Calculated properties

We ran r²SCAN on Te on Si's site in diamond cubic Si (space group Fd-3m) (charge +1, 1 unpaired electron) (remark: sensitive to a small gap between the defect's levels) and found that its Te–Si stretching force constant for the nearest Si atom is 4.6 eV/Å² and its bond-stretching force constant between tellurium and each of its 2nd to 4th closest silicon atoms is 3.2 eV/Å².